N diffusion into the Ru(10-10) surface, 10.1 N/nm² (7/cell), weakest-bound adatom, surface → subsurface (≤ 2.15 Å deep), most stable site of each, rest on the surface / rev-vdW-DF2 (remark: not checked against measurements; metastable, as a structure with two adatoms bonded lies lower; the saddle leads to a state with another adatom moved) / overall ΔE‡ (no ZPE correction) 0.90 eV / ZPE correction to the activation energy -0.02 eV / prefactor of the rate constant at 300 °C 8.1e+12 s⁻¹